Relaxed structures from a DFT study of interstitial O near the interface of amorphous Al2O3 on bixbyite In2O3(001)

They can include metastable forms and reference structures, such as a clean host or a free molecule. Learned potentials proposed many of the starting structures, and made any amorphous part.

A periodic cell (Al44In48O139), relaxed in r2SCAN:
231
Lattice="10.1571 0 0 0 10.1571 0 0 0 26.5713" pbc="T T T"
O 8.811 6.359 0.03
O 6.488 4.098 0.095
O 1.99 4.617 0.337
O 3.839 9.58 0.276
In 2.703 7.859 0.98
In 7.878 2.741 1.099
In 0.087 5.003 1.149
In 0.218 9.906 1.052
In 5.286 0.629 1.179
In 2.708 2.832 1.235
In 7.601 7.809 1.157
In 5.358 5.491 1.28
O 9.311 1.293 2.084
O 6.279 9.146 2.119
O 4.208 4.079 2.222
O 1.204 6.495 2.172
O 4.013 6.845 2.353
O 1.719 9.237 2.408
O 3.677 1.378 2.519
O 8.722 4.162 2.495
O 6.803 6.386 2.538
O 9.071 8.719 2.479
O 6.496 1.786 2.592
O 1.363 3.678 2.694
In 7.806 0.168 3.308
In 2.657 5.288 3.324
In 9.972 2.699 3.687
In 0.469 7.81 3.66
In 5.523 7.804 3.679
In 4.92 2.706 3.752
In 2.674 0.192 3.986
In 7.784 5.25 4.075
O 1.347 1.723 4.827
O 6.44 3.697 4.828
O 9.103 6.833 4.803
O 3.996 8.752 4.762
O 8.737 1.291 4.862
O 3.655 4.159 4.9
O 1.725 6.381 4.894
O 6.79 9.219 4.851
O 6.31 6.46 5.242
O 1.254 9.136 5.207
O 4.101 1.357 5.266
O 9.201 4.05 5.266
In 0.148 0.507 6.219
In 2.682 2.719 6.222
In 7.772 2.706 6.233
In 5.215 4.911 6.243
In 0.157 5.601 6.224
In 2.667 7.793 6.222
In 7.752 7.795 6.212
In 5.222 9.981 6.212
O 6.336 1.367 7.181
O 1.261 4.053 7.202
O 4.091 6.446 7.196
O 9.186 9.124 7.178
O 8.723 6.363 7.549
O 3.641 9.211 7.546
O 1.718 1.282 7.577
O 9.111 1.727 7.635
O 6.789 4.127 7.555
O 6.406 8.756 7.623
O 4.02 3.665 7.671
O 1.334 6.824 7.655
In 7.755 0.162 8.406
In 2.673 5.24 8.435
In 0.499 2.692 8.76
In 5.561 2.695 8.776
In 4.864 7.788 8.752
In 9.94 7.778 8.768
In 2.666 0.153 9.107
In 7.764 5.238 9.088
O 6.412 6.815 9.834
O 6.782 1.264 9.939
O 4.01 1.71 9.922
O 9.105 3.642 9.855
O 1.325 8.744 9.896
O 8.716 9.2 9.944
O 1.711 4.104 9.978
O 3.634 6.367 9.958
O 6.364 4.047 10.298
O 9.183 6.416 10.325
O 4.082 9.133 10.318
O 1.236 1.338 10.358
In 5.192 0.504 11.326
In 2.671 2.647 11.34
In 7.777 2.684 11.274
In 0.123 4.848 11.291
In 5.243 5.584 11.271
In 2.678 7.798 11.299
In 7.727 7.769 11.288
In 0.118 9.962 11.326
O 4.135 3.998 12.151
O 6.279 9.103 12.24
O 1.231 6.397 12.288
O 9.164 1.332 12.384
O 6.419 1.783 12.63
O 8.736 4.088 12.621
O 6.791 6.336 12.601
O 1.342 3.606 12.742
O 4.022 6.842 12.678
O 9.102 8.725 12.661
O 1.676 9.142 12.69
O 3.612 1.262 12.837
In 2.72 5.232 13.335
In 7.665 0.087 13.448
In 4.914 2.688 13.849
In 0.418 7.662 13.815
In 9.981 2.679 13.909
In 5.515 7.7 13.935
In 7.84 5.266 14.143
In 2.572 0.015 14.295
O 3.8 4.205 14.783
O 8.905 6.938 14.859
O 6.981 8.911 14.906
O 4.154 8.966 15.006
O 1.045 1.348 15.087
O 6.674 3.519 15.09
O 8.668 1.08 15.225
O 5.795 1.161 15.174
O 6.079 6.091 15.249
O 1.997 6.226 15.154
O 9.305 4.116 15.292
O 1.116 8.837 15.501
Al 7.222 1.948 15.781
Al 8.02 8.025 15.958
Al 4.787 0.06 16.09
Al 10.132 0.135 16.113
O 3.347 1.098 16.222
Al 3.006 4.854 16.214
Al 5.995 4.694 16.269
O 1.568 3.797 16.401
Al 1.622 7.271 16.625
Al 1.923 2.012 16.718
Al 0.016 4.718 16.674
O 9.151 9.018 16.95
O 4.589 4.057 17.144
O 0.075 6.44 17.174
O 7.43 4.819 17.394
O 7.092 7.536 17.361
O 7.219 2.012 17.54
O 2.85 6.107 17.47
O 0.667 0.989 17.561
O 5.555 9.831 17.605
O 9.691 3.785 18.202
O 1.505 8.343 18.155
O 2.438 2.697 18.439
Al 7.949 3.389 18.402
Al 7.665 6.26 18.394
Al 9.88 8.134 18.4
Al 4.135 3.17 18.604
Al 5.915 8.236 18.588
Al 6.474 0.775 18.733
O 4.197 7.826 18.889
Al 1.01 3.491 19.203
Al 3.305 6.133 19.181
Al 0.837 0.643 19.322
O 5 1.797 19.397
Al 2.744 8.667 19.413
O 6.341 6.574 19.466
O 8.967 6.928 19.457
O 6.858 9.376 19.597
O 2.557 0.224 19.732
O 4.145 4.578 19.691
O 9.776 9.511 19.651
O 6.977 3.909 19.752
O 1.567 5.003 19.814
O 7.726 1.433 19.988
O 0.365 2.149 20.199
O 2.43 7.235 20.467
Al 6.144 5.34 20.697
Al 8.264 9.872 20.683
Al 4.002 1 20.858
Al 6.624 2.54 20.959
Al 1.515 5.957 21.284
Al 8.609 6.852 21.25
Al 3.952 4.323 21.509
O 4.639 6.122 21.456
O 3.217 2.577 21.594
O 4.043 9.394 21.6
Al 9.445 2.277 21.686
O 5.631 1.238 21.755
O 5.635 3.899 21.81
O 7.498 5.645 21.815
O 7.911 8.393 21.812
O 10.118 6.288 22.009
O 9.208 0.538 22.066
Al 4.168 7.643 22.116
O 1.701 0.252 22.242
O 7.894 2.91 22.154
O 0.218 3.65 22.391
O 2.493 4.876 22.384
Al 1.899 3.135 22.753
O 1.297 1.415 23.056
Al 7.062 4.202 23.132
O 2.697 7.851 23.078
Al 3.082 9.653 23.182
Al 0.119 0.038 23.441
Al 9.994 5.117 23.417
Al 7.023 8.308 23.386
Al 5.766 1.132 23.494
O 5.322 7.744 23.538
O 0.055 8.529 23.984
O 6.98 10.023 24.004
O 4.171 0.642 24.056
O 6.17 2.701 24.162
O 8.527 4.678 24.231
O 6.177 5.328 24.226
O 0.937 6.02 24.547
O 7.97 7.337 24.484
O 1.633 3.383 24.552
Al 1.742 7.848 24.634
O 2.149 9.665 24.712
O 9.548 1.085 24.821
Al 4.887 6.433 24.869
O 4.071 4.689 25.167
Al 2.324 5.041 25.264
Al 7.518 5.765 25.334
Al 7.981 0.392 25.384
Al 9.444 7.78 25.442
Al 0.483 2.371 25.542
Al 5.274 3.401 25.493
O 3.171 6.937 25.531
Al 3.194 0.599 25.676
O 4.213 2.116 26.317
O 6.037 6.768 26.306
O 8.617 9.173 26.33
O 0.872 8.117 26.381
O 6.981 1.208 26.519
O 1.606 1.355 26.557
O 9.603 3.315 26.563

A periodic cell (Al44In48O139), relaxed in r2SCAN:
231
Lattice="10.1571 0 0 0 10.1571 0 0 0 26.5713" pbc="T T T"
O 9.623 3.233 -0.002
O 6.525 4.052 0.136
O 1.986 4.549 0.283
O 3.899 9.485 0.351
In 2.693 7.781 0.954
In 7.899 2.705 1.125
In 0.104 4.971 1.091
In 0.234 9.845 1.073
In 2.723 2.806 1.234
In 7.621 7.764 1.152
In 5.306 0.586 1.258
In 5.359 5.446 1.262
O 9.332 1.252 2.1
O 1.211 6.453 2.148
O 6.325 9.108 2.139
O 4.217 4.046 2.236
O 4.018 6.805 2.338
O 1.737 9.18 2.416
O 3.673 1.351 2.549
O 8.755 4.146 2.489
O 6.805 6.35 2.532
O 9.089 8.673 2.477
O 6.519 1.754 2.632
O 1.383 3.645 2.684
In 7.839 0.132 3.33
In 2.667 5.258 3.319
In 9.988 2.686 3.689
In 0.491 7.772 3.659
In 5.529 7.772 3.674
In 4.926 2.688 3.77
In 2.673 0.166 3.995
In 7.799 5.234 4.067
O 1.356 1.712 4.836
O 6.45 3.69 4.832
O 9.112 6.82 4.806
O 4.009 8.733 4.761
O 8.751 1.281 4.873
O 3.663 4.149 4.911
O 1.738 6.365 4.887
O 6.798 9.202 4.859
O 6.323 6.448 5.242
O 1.257 9.121 5.213
O 4.104 1.345 5.282
O 9.214 4.04 5.266
In 0.158 0.503 6.228
In 2.689 2.715 6.23
In 7.781 2.704 6.236
In 5.223 4.91 6.247
In 0.162 5.596 6.228
In 2.676 7.786 6.222
In 7.758 7.787 6.215
In 5.232 9.973 6.213
O 6.34 1.37 7.183
O 1.269 4.056 7.208
O 4.1 6.448 7.202
O 9.186 9.126 7.179
O 3.642 9.216 7.546
O 1.719 1.29 7.584
O 9.117 1.733 7.645
O 6.799 4.131 7.561
O 8.731 6.366 7.556
O 6.411 8.757 7.628
O 4.025 3.672 7.677
O 1.338 6.826 7.653
In 7.753 0.172 8.407
In 2.681 5.25 8.439
In 0.499 2.71 8.766
In 5.569 2.709 8.779
In 4.861 7.803 8.757
In 9.946 7.79 8.766
In 2.674 0.173 9.109
In 7.765 5.254 9.096
O 6.411 6.832 9.836
O 6.786 1.285 9.945
O 4.01 1.741 9.93
O 9.11 3.67 9.864
O 1.323 8.767 9.887
O 8.716 9.218 9.938
O 1.71 4.134 9.987
O 3.628 6.391 9.966
O 6.361 4.07 10.306
O 9.186 6.442 10.334
O 4.082 9.159 10.32
O 1.245 1.369 10.358
In 5.185 0.541 11.33
In 2.671 2.685 11.349
In 7.778 2.716 11.279
In 0.131 4.883 11.302
In 5.239 5.613 11.279
In 2.671 7.829 11.301
In 7.718 7.798 11.283
In 0.112 10.002 11.309
O 4.128 4.04 12.168
O 6.273 9.139 12.231
O 1.223 6.436 12.332
O 9.169 1.376 12.371
O 6.412 1.821 12.639
O 8.743 4.124 12.632
O 6.784 6.371 12.605
O 9.084 8.776 12.646
O 4.014 6.884 12.684
O 1.671 9.194 12.663
O 3.612 1.31 12.847
O 1.351 3.654 12.758
In 7.661 0.137 13.433
In 2.721 5.28 13.377
In 0.387 7.737 13.801
In 4.911 2.749 13.856
In 9.98 2.73 13.916
In 5.497 7.76 13.927
In 7.856 5.315 14.143
In 2.555 0.064 14.286
O 3.849 4.298 14.811
O 8.89 6.992 14.855
O 6.949 8.978 14.891
O 4.149 9.047 15.01
O 1.045 1.4 15.079
O 6.696 3.594 15.073
O 8.66 1.142 15.185
O 5.781 1.265 15.216
O 2.091 6.283 15.234
O 9.319 4.166 15.324
O 6.115 6.194 15.276
O 1.103 8.901 15.442
Al 7.24 2.026 15.781
Al 7.957 8.062 15.944
Al 4.769 0.146 16.097
Al 10.113 0.171 16.06
Al 5.999 4.761 16.243
O 3.321 1.161 16.27
Al 3.035 4.923 16.276
O 1.589 3.853 16.374
Al 1.898 2.085 16.74
Al 0.055 4.786 16.689
Al 1.645 7.313 16.657
O 9.117 9.062 16.878
O 4.617 4.099 17.125
O 0.076 6.516 17.172
O 7.435 4.899 17.375
O 7.07 7.638 17.408
O 0.565 1.092 17.522
O 7.317 2.087 17.549
O 2.799 6.094 17.628
O 5.579 9.928 17.593
O 1.414 8.496 18.026
O 9.774 3.96 18.277
Al 9.807 8.103 18.324
Al 8.011 3.514 18.391
Al 7.56 6.313 18.427
O 2.439 2.797 18.462
Al 4.163 3.221 18.575
Al 5.822 8.316 18.602
Al 6.512 0.846 18.719
O 4.11 7.938 18.904
Al 0.388 0.73 19.234
Al 1.083 3.605 19.344
Al 2.578 8.706 19.332
O 5.131 1.935 19.436
Al 3.385 6.233 19.364
O 6.202 6.629 19.438
O 3.121 0.346 19.477
O 8.9 6.909 19.458
O 9.493 9.508 19.538
O 7.011 3.989 19.735
O 4.288 4.592 19.663
O 6.651 9.459 19.702
O 7.729 1.453 20.019
O 1.798 0.016 20.129
O 0.206 2.253 20.141
O 1.878 4.83 20.31
O 2.135 7.285 20.282
Al 5.956 5.36 20.639
Al 8.12 9.848 20.708
Al 4.159 1.041 20.86
Al 6.551 2.62 20.891
O 4.327 6.282 21.248
Al 8.584 6.79 21.266
Al 3.712 4.245 21.427
Al 9.301 2.299 21.612
O 3.176 2.448 21.55
Al 1.685 6.166 21.638
O 5.688 1.239 21.785
O 5.48 3.954 21.784
O 7.319 5.709 21.783
O 7.891 8.374 21.822
O 3.801 9.531 21.808
O 9.184 0.549 22.01
O 10.072 6.127 22.015
O 7.802 2.992 22.105
Al 4.017 7.74 22.218
O 0.2 3.4 22.542
O 2.55 4.677 22.727
Al 1.883 2.87 22.851
O 2.413 7.371 22.854
O 1.504 1.005 22.988
Al 6.967 4.258 23.1
Al 2.955 0.034 23.205
Al 0.019 0.091 23.403
Al 9.981 4.972 23.42
Al 6.963 8.285 23.377
Al 5.788 1.2 23.532
O 5.239 7.749 23.525
O 0.131 8.589 23.963
O 6.937 10.017 24.016
O 4.144 0.949 24.13
O 6.21 2.753 24.189
O 8.46 4.678 24.19
O 6.147 5.399 24.193
O 7.98 7.372 24.461
Al 1.783 7.727 24.537
O 1.708 3.167 24.632
O 0.879 5.894 24.573
O 2.534 9.368 24.655
O 9.514 1.07 24.79
Al 4.86 6.38 24.906
Al 2.362 4.895 25.166
Al 7.515 5.791 25.292
Al 7.963 0.357 25.402
O 4.145 4.609 25.352
O 3.158 6.825 25.445
Al 9.482 7.774 25.407
Al 0.501 2.262 25.578
Al 5.307 3.294 25.596
Al 3.26 0.488 25.755
O 6.048 6.755 26.307
O 0.91 8.091 26.328
O 8.646 9.152 26.326
O 4.256 2.025 26.444
O 1.623 1.181 26.535
O 6.971 1.184 26.531
O 8.821 6.346 26.565

A periodic cell (Al44In48O139), relaxed in r2SCAN:
231
Lattice="10.1571 0 0 0 10.1571 0 0 0 26.5713" pbc="T T T"
O 9.609 3.179 0.002
O 6.591 4.029 0.13
O 1.979 4.548 0.215
O 3.887 9.417 0.332
In 2.662 7.723 0.93
In 0.11 4.938 1.044
In 7.899 2.669 1.148
In 0.224 9.799 1.081
In 2.727 2.805 1.183
In 5.314 5.397 1.192
In 7.608 7.713 1.151
In 5.28 0.535 1.261
O 9.322 1.212 2.106
O 1.194 6.416 2.138
O 6.317 9.07 2.133
O 4.214 4.006 2.228
O 3.999 6.763 2.306
O 1.729 9.13 2.413
O 3.656 1.323 2.532
O 8.769 4.124 2.486
O 6.769 6.297 2.508
O 9.077 8.63 2.473
O 6.506 1.712 2.632
O 1.387 3.611 2.648
In 7.831 0.098 3.329
In 2.658 5.223 3.304
In 9.993 2.666 3.677
In 0.486 7.737 3.653
In 5.512 7.727 3.652
In 4.916 2.658 3.757
In 2.664 0.14 3.978
In 7.79 5.207 4.046
O 4.005 8.703 4.746
O 1.353 1.692 4.829
O 6.442 3.663 4.824
O 9.104 6.792 4.801
O 6.789 9.17 4.85
O 8.747 1.257 4.868
O 3.656 4.125 4.903
O 1.735 6.336 4.879
O 6.318 6.423 5.23
O 1.252 9.098 5.207
O 4.096 1.318 5.272
O 9.211 4.017 5.259
In 0.155 0.485 6.219
In 2.687 2.694 6.222
In 7.779 2.684 6.224
In 5.22 4.887 6.234
In 0.156 5.573 6.22
In 2.673 7.765 6.21
In 7.753 7.765 6.204
In 5.23 9.95 6.197
O 6.335 1.351 7.175
O 1.27 4.04 7.207
O 4.101 6.43 7.197
O 9.182 9.109 7.172
O 3.641 9.199 7.538
O 1.716 1.275 7.579
O 9.116 1.719 7.643
O 6.8 4.116 7.557
O 8.731 6.352 7.552
O 1.337 6.809 7.647
O 6.41 8.74 7.62
O 4.023 3.655 7.671
In 7.751 0.158 8.397
In 2.684 5.238 8.432
In 4.861 7.791 8.748
In 0.497 2.699 8.76
In 5.574 2.699 8.771
In 9.948 7.78 8.756
In 2.679 0.166 9.1
In 7.765 5.246 9.09
O 6.414 6.828 9.836
O 6.793 1.282 9.937
O 4.013 1.739 9.931
O 9.117 3.668 9.865
O 1.325 8.761 9.88
O 8.72 9.212 9.934
O 1.712 4.129 9.988
O 3.631 6.383 9.965
O 6.363 4.067 10.307
O 9.19 6.437 10.332
O 4.086 9.156 10.313
O 1.251 1.366 10.354
In 5.192 0.54 11.318
In 2.672 2.687 11.346
In 7.788 2.717 11.272
In 0.14 4.886 11.301
In 5.247 5.616 11.28
In 2.675 7.827 11.293
In 7.725 7.795 11.279
In 0.116 9.999 11.298
O 4.127 4.05 12.176
O 6.279 9.142 12.222
O 1.232 6.438 12.334
O 9.183 1.381 12.368
O 6.419 1.824 12.623
O 8.758 4.127 12.642
O 6.793 6.373 12.611
O 9.092 8.774 12.644
O 4.02 6.894 12.685
O 1.679 9.201 12.656
O 1.368 3.661 12.772
O 3.615 1.327 12.851
In 7.673 0.146 13.416
In 2.731 5.291 13.392
In 4.925 2.775 13.832
In 0.401 7.745 13.802
In 9.987 2.743 13.924
In 5.497 7.776 13.923
In 7.878 5.326 14.153
In 2.543 0.088 14.277
O 3.927 4.369 14.832
O 8.912 6.997 14.872
O 6.952 8.995 14.871
O 6.712 3.615 15.049
O 4.148 9.089 15.007
O 1.054 1.429 15.103
O 8.665 1.155 15.176
O 5.781 1.307 15.194
O 2.084 6.301 15.235
O 6.14 6.225 15.287
O 9.344 4.173 15.355
O 1.107 8.93 15.431
Al 7.251 2.048 15.77
Al 7.952 8.075 15.922
Al 4.758 0.207 16.075
Al 10.117 0.19 16.068
Al 5.972 4.762 16.211
O 3.322 1.207 16.316
Al 3.072 4.962 16.291
O 1.628 3.893 16.401
Al 0.081 4.799 16.723
Al 1.681 7.344 16.661
Al 1.889 2.119 16.781
O 9.106 9.073 16.862
O 4.627 4.101 17.16
O 0.13 6.527 17.212
O 7.437 4.905 17.343
O 7.056 7.672 17.39
O 0.545 1.119 17.541
O 7.341 2.12 17.536
O 5.634 10.004 17.532
O 2.955 6.197 17.596
O 1.382 8.555 17.992
O 9.796 3.996 18.334
Al 9.777 8.105 18.298
Al 8.022 3.545 18.386
Al 7.447 6.308 18.394
O 2.404 2.845 18.515
Al 5.829 8.43 18.5
Al 4.136 3.241 18.61
Al 6.522 0.894 18.702
O 4.134 8.139 18.847
Al 0.354 0.735 19.252
Al 3.733 6.394 19.294
O 5.96 6.53 19.264
Al 2.553 8.753 19.278
O 5.113 1.938 19.433
O 8.773 6.925 19.428
O 3.06 0.393 19.496
Al 1.078 3.611 19.462
O 9.472 9.496 19.544
O 6.977 3.999 19.709
O 4.2 4.597 19.718
O 6.651 9.472 19.666
O 7.712 1.461 20.002
O 2.191 7.228 20.104
O 1.755 0.001 20.151
O 0.179 2.243 20.183
O 1.818 4.704 20.645
Al 5.907 5.329 20.625
Al 8.091 9.873 20.705
Al 4.153 1.037 20.862
Al 6.553 2.621 20.885
O 4.38 6.361 21.212
Al 8.508 6.825 21.24
Al 3.646 4.214 21.505
Al 1.569 6.309 21.46
O 3.158 2.397 21.567
Al 9.339 2.309 21.687
O 7.256 5.742 21.73
O 5.697 1.226 21.78
O 5.466 3.938 21.772
O 7.837 8.4 21.813
O 3.791 9.515 21.794
O 9.153 0.553 22.025
O 10.009 6.172 21.955
O 7.819 3.025 22.079
Al 4.017 7.741 22.235
O 0.254 3.401 22.612
O 2.363 7.327 22.745
O 1.474 0.961 22.988
Al 1.938 2.811 22.955
Al 6.929 4.246 23.087
O 2.831 4.473 23.078
Al 2.934 0.012 23.185
Al 10.15 0.054 23.405
Al 9.96 4.991 23.381
Al 6.935 8.287 23.384
Al 5.761 1.183 23.53
O 5.218 7.753 23.546
O 0.115 8.547 23.938
O 6.91 10.008 24.026
O 4.115 0.923 24.119
O 8.435 4.688 24.142
O 6.193 2.739 24.178
O 6.117 5.389 24.171
O 7.964 7.36 24.442
O 0.892 5.853 24.501
Al 1.761 7.651 24.483
O 2.535 9.295 24.61
O 1.732 3.022 24.724
O 9.489 1.022 24.795
Al 4.867 6.372 24.918
Al 2.439 4.804 25.053
Al 7.5 5.771 25.277
O 3.153 6.767 25.341
Al 7.937 0.328 25.416
Al 9.466 7.753 25.399
Al 0.48 2.182 25.614
Al 5.353 3.235 25.643
O 4.231 4.604 25.581
Al 3.236 0.421 25.744
O 6.066 6.749 26.294
O 0.905 8.039 26.298
O 8.632 9.122 26.328
O 4.255 1.963 26.439
O 6.942 1.171 26.529
O 8.82 6.318 26.536
O 1.6 1.085 26.557

A periodic cell (Al44In48O139), relaxed in r2SCAN:
231
Lattice="10.1571 0 0 0 10.1571 0 0 0 26.5713" pbc="T T T"
O 9.582 3.238 0.026
O 6.473 4.032 0.098
O 1.981 4.622 0.359
O 3.844 9.442 0.378
In 2.635 7.755 0.972
In 7.844 2.694 1.116
In 0.053 4.969 1.116
In 7.585 7.752 1.139
In 0.195 9.833 1.067
In 5.267 0.573 1.242
In 2.69 2.801 1.23
In 5.32 5.43 1.238
O 9.29 1.241 2.089
O 6.287 9.096 2.126
O 4.191 4.034 2.234
O 1.154 6.456 2.167
O 3.981 6.784 2.331
O 1.691 9.174 2.424
O 3.646 1.34 2.543
O 8.707 4.129 2.491
O 6.767 6.334 2.514
O 9.05 8.661 2.472
O 6.483 1.74 2.619
O 1.347 3.631 2.686
In 7.804 0.12 3.319
In 2.633 5.245 3.313
In 9.953 2.667 3.682
In 0.453 7.776 3.67
In 5.499 7.757 3.66
In 4.899 2.676 3.762
In 2.648 0.155 3.989
In 7.766 5.224 4.061
O 1.331 1.7 4.83
O 6.425 3.674 4.828
O 9.084 6.806 4.803
O 3.986 8.721 4.751
O 6.772 9.186 4.848
O 8.723 1.264 4.866
O 3.637 4.138 4.904
O 1.714 6.354 4.885
O 6.298 6.436 5.231
O 1.239 9.11 5.219
O 4.083 1.332 5.276
O 9.19 4.028 5.26
In 0.14 0.494 6.223
In 2.67 2.703 6.221
In 7.763 2.692 6.229
In 5.204 4.894 6.237
In 0.144 5.58 6.22
In 2.661 7.772 6.215
In 7.737 7.775 6.208
In 5.215 9.962 6.203
O 6.325 1.357 7.177
O 1.255 4.044 7.202
O 4.088 6.436 7.194
O 9.171 9.114 7.17
O 8.72 6.357 7.548
O 3.633 9.201 7.538
O 1.709 1.276 7.578
O 9.105 1.724 7.639
O 6.787 4.123 7.554
O 1.328 6.811 7.648
O 6.399 8.747 7.62
O 4.013 3.658 7.67
In 7.744 0.161 8.397
In 2.674 5.239 8.43
In 4.857 7.788 8.746
In 0.494 2.696 8.758
In 5.564 2.7 8.772
In 9.942 7.782 8.755
In 2.674 0.161 9.099
In 7.764 5.242 9.085
O 6.413 6.823 9.828
O 6.788 1.277 9.936
O 4.013 1.726 9.92
O 9.113 3.661 9.857
O 1.326 8.754 9.88
O 8.718 9.211 9.928
O 1.712 4.12 9.977
O 3.631 6.377 9.958
O 6.367 4.06 10.299
O 9.19 6.431 10.323
O 4.088 9.148 10.31
O 1.25 1.359 10.35
In 5.194 0.527 11.32
In 2.681 2.674 11.337
In 7.786 2.707 11.27
In 0.138 4.874 11.29
In 5.25 5.604 11.271
In 2.683 7.817 11.291
In 7.726 7.789 11.269
In 0.12 9.991 11.296
O 4.142 4.028 12.153
O 6.284 9.128 12.225
O 1.236 6.424 12.32
O 9.181 1.366 12.363
O 6.427 1.81 12.626
O 8.758 4.112 12.628
O 6.806 6.362 12.597
O 9.098 8.762 12.632
O 1.36 3.642 12.74
O 4.032 6.871 12.675
O 1.687 9.187 12.654
O 3.629 1.298 12.835
In 7.678 0.125 13.419
In 2.735 5.263 13.359
In 4.929 2.736 13.845
In 0.408 7.735 13.782
In 10.001 2.717 13.907
In 5.526 7.739 13.92
In 7.885 5.311 14.136
In 2.578 0.055 14.274
O 3.816 4.238 14.793
O 8.931 6.984 14.861
O 6.991 8.959 14.88
O 4.172 9.03 14.989
O 1.087 1.411 15.079
O 6.732 3.575 15.063
O 8.704 1.123 15.179
O 5.821 1.237 15.185
O 6.115 6.144 15.246
O 2.128 6.278 15.214
O 9.359 4.159 15.322
O 1.115 8.898 15.432
Al 7.275 2.006 15.751
Al 8.023 8.078 15.94
Al 4.808 0.122 16.072
Al 0.002 0.18 16.089
O 3.372 1.15 16.26
Al 6.061 4.74 16.251
Al 3.074 4.93 16.261
O 1.625 3.865 16.424
Al 1.679 7.309 16.628
Al 1.95 2.085 16.718
Al 0.074 4.771 16.706
O 9.152 9.074 16.923
O 4.657 4.089 17.097
O 0.127 6.503 17.183
O 7.099 7.587 17.346
O 7.5 4.863 17.379
O 0.66 1.083 17.533
O 7.345 2.056 17.511
O 2.878 6.14 17.597
O 5.626 9.869 17.553
O 1.483 8.501 17.99
O 9.795 3.925 18.304
Al 8.039 3.448 18.398
Al 7.64 6.309 18.386
Al 9.892 8.143 18.355
O 2.499 2.772 18.47
Al 4.223 3.197 18.544
Al 5.895 8.282 18.562
Al 6.585 0.798 18.658
O 4.179 7.988 18.971
Al 0.806 0.712 19.274
O 5.089 1.783 19.307
Al 1.129 3.593 19.328
Al 2.623 8.701 19.305
Al 3.357 6.212 19.36
O 6.263 6.598 19.396
O 8.941 6.953 19.439
O 4.336 4.592 19.619
O 6.856 9.406 19.581
O 9.787 9.54 19.61
O 2.527 0.251 19.708
O 6.969 3.906 19.697
O 7.78 1.455 19.973
O 0.368 2.202 20.188
O 1.91 4.917 20.185
O 2.128 7.34 20.282
Al 6.004 5.306 20.568
Al 4.089 0.882 20.658
Al 8.268 9.844 20.652
Al 6.557 2.551 20.882
O 3.228 2.487 21.184
O 4.294 6.261 21.228
Al 8.586 6.79 21.239
Al 3.762 4.356 21.395
Al 9.334 2.278 21.593
Al 1.665 6.171 21.61
O 5.645 1.166 21.68
O 7.34 5.673 21.73
O 5.488 3.938 21.751
O 7.919 8.37 21.782
O 3.748 9.543 21.785
O 9.173 0.545 22.017
O 10.065 6.126 21.993
O 7.801 2.948 22.086
Al 3.977 7.756 22.204
O 0.158 3.433 22.549
O 3.491 2.191 22.644
O 2.494 4.643 22.615
O 2.398 7.332 22.848
O 1.408 1.053 22.971
Al 1.806 2.93 22.991
Al 6.948 4.224 23.077
Al 2.996 0.246 23.181
Al 6.971 8.283 23.332
Al 10.15 0.082 23.421
Al 9.938 4.999 23.42
Al 5.799 1.166 23.457
O 5.236 7.744 23.474
O 0.085 8.569 23.947
O 6.983 10.009 23.954
O 6.17 2.735 24.138
O 8.423 4.662 24.181
O 6.109 5.381 24.154
O 4.316 0.718 24.284
O 7.954 7.346 24.434
Al 1.758 7.785 24.499
O 0.835 5.918 24.578
O 2.44 9.455 24.567
O 1.616 3.245 24.723
O 9.486 1.058 24.817
Al 4.832 6.379 24.867
Al 2.314 4.973 25.249
O 4.092 4.612 25.32
Al 7.469 5.776 25.272
Al 7.929 0.332 25.392
O 3.125 6.848 25.419
Al 9.459 7.742 25.392
Al 5.254 3.276 25.547
Al 0.445 2.252 25.618
Al 3.242 0.426 25.767
O 6.013 6.735 26.278
O 0.89 8.106 26.314
O 8.609 9.122 26.312
O 4.198 2.029 26.437
O 6.932 1.161 26.518
O 1.59 1.178 26.551
O 8.784 6.331 26.555
